Computed values

single-layer WS2 with an amorphous HfO2 overlayer, mean line of the regular Hf atoms inside the amorphous HfO2 in a stack | PBEsol ΔSCF on HSE06+D3(BJ) geometries (remark: one small model of the interface) | difference of the Hf 4f binding energy from that of gaseous HfF4 (the solid's counted from the valence band maximum of monolayer WS2, and the gas's from the vacuum level) -9.82 eV
anatase TiO2 (110) (bulk I41/amd, free-standing slab, 13 cation layers), without adsorbed species | r2SCAN+rVV10 (remark: not checked against measurements) | average bond length in cation layer 7 from the surface (averaged over both surfaces) 1.942 angstrom
Mo adatom on Cu(111) | r2SCAN+rVV10 (remark: this method missed its lab check on barriers) | adatom migration barrier for hopping in the most favorable direction 0.021 eV
monoclinic HfO2 (P21/c), Pd on Hf's site, net spin 1 μB at charge +1 and 0 μB at charge 0 | DFT-HSE06 (remark: such energies were too low in their lab check) | vertical photoluminescence energy for electron capture at charge +1 4.18 eV
α-cristobalite SiO2(101) with 4.9 single silanols per nm², band of the bend of OH bonded to Si (mixed with the Si-O stretch of OH bonded to Si; motion of the slab's own bonds; the highest in wavenumber of 3 such; one mode per cell) at the reacting site after the step Hf-O-H* + ZrCl4 → Hf-O-ZrCl3* + HCl (earlier: HfCl4 binds at O-H and loses Cl as HCl, then H2O replaces the grafted group's Cl with OH, releasing HCl (three times)), 1.6 nm² cell | r2SCAN+rVV10 (remark: the product may have lower forms) | contrib. of named motion to band 39 %
hexagonal La2O3, H–H defect pair (H_{i}–H_{i}), charge -1, spin 1/2, about C2 symmetry, nucleus: O with 4 La at 2.35 to 2.47 Å and 1 H at 2.46 Å, 2.46 Å from the atom with the most spin, mean of 2 alike | r2SCAN on HSE06 geometries (remark: this charge is never the stable one; in a test radical the isotropic part was over 25% off the all-electron value) | isotropic ¹⁷O hyperfine constant A_iso -14.9 MHz | ¹⁷O dipolar hyperfine coupling T (A∥ = a_iso + 2T) -10.4 MHz
clean Si(001)-2×1, strained by −3.0% in its plane, with its top layer of Sb, reaction 2 Sb (top layer) → Sb2(g) + a dimer vacancy (desorption of a group V dimer) at the two atoms of one dimer (bare Sb and bare Sb), A = 2.22 nm² per surface cell | rev-vdW-DF2//r2SCAN+rVV10 (remark: not checked against measurements; for the first to leave a perfect terrace) | E_act 2.45 eV | reverse activation energy from the adsorbed products 0.21 eV | Ea,overall incl. desorption (largest energy increase from any state to a later one) 3.07 eV
dissociative ionization of gaseous IrH2F into IrHF + H⁺ + 2 e⁻ by electron impact | PBE0-D3(BJ)//ωB97X-D3(BJ) (remark: not checked against measurements; a ground state's spin is unsure) | minimum energy thermochemically required for the reaction at 0 K 16.72 eV
theta-CuAl2 (I4/mcm, No. 140), Sc-for-Al substitution (Sc_{Al}) | DFT-PBEsol (remark: not checked against measurements) | Ω_rel 5.5 Å³ | formation energy sensitivity to equibiaxial tensile strain in the (001) plane, ∂E_form/∂ε 0 meV/% | strain coefficient of the formation energy for uniaxial stress along [100], tension positive 0 meV/%
isolated neutral Mn–Ni atom pair, lowest electronic state found, unrestricted calculation | scalar-relativistic r2SCAN | net unpaired electron count at an internuclear distance of 0.6 Å 5 | net unpaired electron count at an internuclear distance of 0.7 Å 3 | net unpaired electron count at an internuclear distance of 0.8 Å 3 | net unpaired electron count at an internuclear distance of 0.9 Å 1 | net unpaired electron count at an internuclear distance of 1 Å 1 | net unpaired electron count at an internuclear distance of 1.1 Å 1
cubic BAs (F-43m), Hf on B's site, charge +1, Hf relaxed off the site, no free-carrier scattering, 1e20 defects/cm³ | PBEsol (partly with r2SCAN force constants) + T-matrix and Boltzmann transport (remark: the same calculation in r2SCAN missed its lab check on dopants that give free carriers; from a small supercell, whose images affect the defect strongly) | average phonon-defect scattering rate at 1.5 THz due to force-constant changes only 0.91 ns⁻¹ | average phonon-defect scattering rate at 2 THz due to force-constant changes only 3.3 ns⁻¹ | average phonon-defect scattering rate at 3 THz due to force-constant changes only 30 ns⁻¹ | average phonon-defect scattering rate at 4 THz due to force-constant changes only 150 ns⁻¹ | average phonon-defect scattering rate at 6 THz due to force-constant changes only 83 ns⁻¹ | average phonon-defect scattering rate at 8 THz due to force-constant changes only 84 ns⁻¹
polar o-HfO2 with 18.8% of the cations replaced by Ti, stress-free, single Hf26Ti6O64 special quasirandom structure, lowest-barrier path found without constraints for polarization reversal in 32 formula units | HSE06 on r2SCAN+rVV10 geometries (remark: the saddle is unconfirmed) | computed bandgap energy (at the transition state) 4.87 eV
La6Ge3I5 (C2/m, No. 12), crystal structure from r²SCAN, cell edges b, c, a in order of increasing length | r2SCAN+SOC + Boltzmann transport with a constant mean free path (remark: the same calculation in r2SCAN missed its lab check; without dispersion, so weakly bound layers or chains may lie too far apart; so anisotropic that a polycrystal's value can lie far from the mean) | direction-averaged ordinary low-field Hall coefficient RH at 295 K (negative for electrons) -23.6 ×10⁻¹⁰ m³/C
ordered Ga0.125Al0.875N (Cm, No. 8), Ni-for-Ga substitution (Ni_{Ga}), ordered alloy | DD-RSH-CAM (remark: this method missed its lab check on levels) | zero-phonon line for electron capture in charge state 0 3.69 eV | Franck–Condon shift for electron capture at charge 0 0.84 eV | mean phonon energy Eph for capture of an electron by the 0 charge state 91 meV | lower limit of the Huang-Rhys parameter for electron capture at q = 0 9.2 | classical activation energy for non-radiative electron capture by a centre of charge 0 2.43 eV | PL band maximum ħω_max for radiative capture of a CBM electron in charge state 0 2.85 eV
clean Ru(0001), bis(ethylcyclopentadienyl)ruthenium adsorbed on a full inhibitor layer of HCOOH (bound by HCOOH → CHO2* + ½ H2; 7.6 per nm²), in-plane cell area 1.57 nm², pressure of the gas 10 Pa | transition-state theory on optB88-vdW//r2SCAN+rVV10 (remark: not checked against measurements; with estimated vibrations) | log₁₀ of the equilibrium fractional surface coverage of the undissociated molecule at 250 °C, reactions excluded -5.1
CHC(C)C* → CCC* + CH* on Ni(111) | r2SCAN+rVV10//rev-vdW-DF2 (remark: not checked against measurements) | energy change of the surface reaction, each species adsorbed on its own -0.54 eV
beta-Ga2O3 (C2/m), N on O's site, on the O site with 3 Ga neighbours at a mean 1.87 Å, net spin 1 μB at charge 0 and 0 μB at charge -1, in a metastable form at charge -1 | DFT-HSE06 (remark: such energies were too low in their lab check) | vertical photoluminescence energy for electron capture at charge 0 0.13 eV | vertical optical transition energy for electron ionization at q = -1 2.33 eV
PH2 adsorbed on Si-terminated MnP-type RhSi(011) (axes b < a < c) | optB88-vdW//rev-vdW-DF2 (remark: the same calculation in rev-vdW-DF2 missed its lab check) | E_form using PH3 gas and H2 gas as references -1.07 eV
aqueous cleavage of the Hf-O bond of Hf(OH)3-OY(OH)2(H2O) (a cluster model of doped or mixed HfO2) by HF with H3O⁺, 3 additional explicit water molecules, 1 M preassociated etchant, incoming ligand binds to the metal first | r2SCAN-D4/SMD//B3LYP-D4 (remark: this method missed its lab check; includes the metal's uptake of water; the metal may hold too few waters; forms with a further bridge, which can be much lower, were left out) | G(reactant complex) − G(separated reactants) at 25 °C -179.9 kJ/mol | free energy of the Hf–F bond-forming transition state TS1 relative to the isolated reactants at 25 °C -148.1 kJ/mol | relative free energy ΔG of IM1 at 25 °C (bond still intact, new ligand other than water at the metal centre, separated reactants taken as zero) -215.3 kJ/mol | ΔG(TS2, 2 H transfers) vs. separated reactants at 25 °C -180.3 kJ/mol | second-intermediate free energy referenced to the free reactants (bond not yet broken, entering group other than water bonded to the metal, 25 °C) -183.2 kJ/mol | relative Gibbs energy of TS3 (Hf-O scission, 25 °C, separated reactants = 0) -176.5 kJ/mol
amorphous In-Zn oxide (In:Zn = 1:1), O atom (bonded to 1 In and 3 Zn; 3.69 Å from the defect) at interstitial H (charge +1; as a hydroxyl; nearest metals Zn at 2.4 Å, Zn at 2.6 Å, In at 2.6 Å, In at 2.8 Å and In at 3.0 Å) | DFT-r2SCAN (remark: not checked against measurements; a learned potential made the glass; without the cell's charged background, about 0.2 eV higher per unit of positive charge; with the core hole its sign may differ) | initial-state oxygen 1s core-electron binding energy minus its mean value in the film without defects 0.70 eV | ΔEB(O 1s, initial state) with respect to the same site in the defect-free cell 0.28 eV
w-ZnO:Mg with Mg at 58.3% of cation sites, no applied stress, one SQS realization with cell contents Mg28Zn20O48 | HSE06 on r2SCAN+rVV10 geometries (remark: this method missed its lab check) | computed bandgap energy (counting any defect levels) 3.92 eV
gas-phase abstraction Ir(EtCp)(cod) + CH3 → Ir(cyclo[C(CHCH3)CHCHCHCH])(cod) + CH4, cod: 1,5-cyclooctadiene | ωB97M-V//ωB97X-D3(BJ) (remark: this method missed its lab check on transition metals' reaction enthalpies) | enthalpy of reaction at 298 K -62.1 kJ/mol | reaction free energy ΔG at 100 °C and 1 bar -63.0 kJ/mol | reaction free energy ΔG at 200 °C and 1 bar -63.0 kJ/mol | reaction free energy ΔG at 300 °C and 1 bar -62.8 kJ/mol | reaction free energy ΔG at 400 °C and 1 bar -62.7 kJ/mol
reaction CpH* → (Cp)* + H* on Rh(111) precovered with 7.9 CO per nm², in-plane cell area 1.01 nm² | harmonic transition-state theory on RPBE//rev-vdW-DF2 | log10 of the reverse rate constant in s⁻¹ at 300 °C, per site at unit coverages 6.8
clean W(110), reaction ZrCp(NMe2)3 → C11H22N3Zr* + H* (by C-H scission; ZrCp(NMe2)3 = (cyclopentadienyl)tris(dimethylamido)zirconium) at a full inhibitor layer of aniline (bound by aniline → C6H6N* + ½ H2; 2.0 per nm²), less one molecule per cell,, in-plane cell area 1.48 nm², pressure of the gas 10 Pa | transition-state theory on r2SCAN+rVV10 (remark: not checked against measurements; with estimated vibrations) | Arrhenius activation energy of the reaction from the adsorbed state at 250 °C 0.25 eV | log10 of the frequency factor for reaction of the adsorbed molecule in s⁻¹ at 250 °C 13.1 | log10 of the forward rate constant from the adsorbed state (s⁻¹) at 250 °C 10.7 | log10 of the backward rate constant (s⁻¹) at 250 °C 0.3 | log10 of the reactive sticking probability at 250 °C 0.0
the gas-phase dissociative ionization e⁻ + InMe2(SH) → InMe2⁺ + SH + 2 e⁻ | ωB97M-V//ωB97X-D3(BJ) (remark: not checked against measurements) | minimum energy thermochemically required for the reaction at 0 K 9.24 eV
breaking of the Si-Si bond by HF2⁻ in aqueous solution (silicon below its native oxide modeled as the cluster Si(OSiH3)3-SiH3), 3 extra explicit H2O, [etchant] = 1 M, associative pathway | r2SCAN-D4/SMD//B3LYP-D4 (remark: this method missed its lab check) | ΔG(separated reactants → product complex) at 25 °C -104.4 kJ/mol
AlMe2Cl adsorbed on AlN(10-10), with one F on each top Al and one H on each top N, adsorbed as the whole molecule, 1.08 per square nanometre | RPBE-D3//r2SCAN+rVV10 (remark: not checked against measurements) | adsorption energy referenced to half a gas-phase [AlMe2Cl]2 molecule -0.34 eV
Σ11 (113)[1-10] symmetric tilt grain boundary in fcc Ir, T = 0 K, tension ⊥ GB, fixed transverse cell, 22-site bicrystal, min. width 2.7 Å, GB–GB distance 13 Å, E_cut = 450 eV | DFT-r2SCAN (remark: not checked against measurements; usually a few % past an instability) | ideal tensile strength (maximum normal stress) 36.6 GPa
Au2InGa2 (P63/mmc, No. 194), relaxed using the r2SCAN functional | HSE06 + Boltzmann transport with a constant mean free path (remark: not checked against measurements) | [ρ(B) − ρ(0)]/ρ(0) (orbital, B ⊥ J, mean of three axes, Bλ = 100 T nm) 1.8 % | [ρ(B) − ρ(0)]/ρ(0) (orbital, B ⊥ J, mean of three axes, Bλ = 1000 T nm) 42 % | longitudinal orbital MR (three-axis average, field × mean free path = 100 T nm) 0.63 % | longitudinal orbital MR (three-axis average, field × mean free path = 1000 T nm) 11 %
a-Al2O3 with an OH site density of 7.2 sites/nm², MoCl5 adsorbed on a full inhibitor layer of (dimethylamino)trimethylsilane (bound by SiMe3(NMe2) + H* → SiC3H9* + C2H7N; 2.7 per nm²), less one molecule per cell,, A = 1.11 nm² per cell | transition-state theory on r2SCAN+rVV10 (remark: not checked against measurements; one patch of a glass that a learned potential made; the slab has a lower form; with estimated vibrations) | activation energy for molecular desorption from the Arrhenius equation at 400 °C 1.45 eV | log10 of the frequency factor for molecular desorption in s⁻¹ at 400 °C 17.1 | log10 of the molecular desorption rate constant in s⁻¹ at 250 °C 3.1 | log10 of the molecular desorption rate constant in s⁻¹ at 400 °C 6.3 | log10 of the molecular desorption rate constant in s⁻¹ at 550 °C 8.2
gaseous Hf(OMe)4⁺, doublet, cation of: tetramethoxohafnium | ωB97X-D3(BJ) | Hf partial atomic charge (Hirshfeld) 0.97 e | lowest Hirshfeld charge on a single methoxo ligand -0.11 e | most positive Hirshfeld fragment charge of a methoxo (OCH₃) ligand 0.37 e | Hirshfeld spin density on Hf 0.01 | minimum Hirshfeld spin on an individual OCH₃ fragment 0.02 | maximum Hirshfeld spin population on a single methoxide ligand 0.95
gaseous Ga(O2CH)⁻, doublet, rearranged, anion of: (formato)gallium | ωB97X-D3(BJ) | Ga partial atomic charge (Hirshfeld) -0.37 e | Hirshfeld spin density on Ga 0.91